{"formula": "BaGdO2", "sg": "R-3m", "xc": "r²SCAN", "ΔEf [eV/atom]": -3.0}
{"formula": "hexagonal YGaO₃", "sg": "P6₃cm, #185", "xc": "r2SCANh", "ΔEf [eV/atom]": -3.0}